Q: What does PBEsol give for Cs2LiInCl6 in No. 123 (-1.6% isotropic strain within the (001) plane)?
A: The calculated band gap Eg is 0.92 eV.